DFT results

O atom in an interstitial position near the boundary between monoclinic HfO<sub>2</sub>(001) and amorphous SiO<sub>2</sub>, 0.1 Å into the amorphous SiO2 from interface 2, bonded to 2 Si at charge 0, bonded to 2 Si at charge -2; TASK (remark: one site in one model; a metastable level in HSE06; the defect moves or rebonds away from this site; its depth differs with its charge; the same calculation in HSE06 missed its lab check); ε(0/-1) − E<sub>VBM</sub> (monoclinic HfO<sub>2</sub>) 1.04 eV